When a full inhibitor layer of butyl(dimethylamino)dimethylsilane (bound by SiMe2(nBu)(NMe2) → SiC8H20N* + ½ H2) on clean molybdenum (110) surface (1.54 nm² cell, 2.0 molecules per nm²) is calculated with r2SCAN+rVV10, the E_vac − EF is 2.81 eV.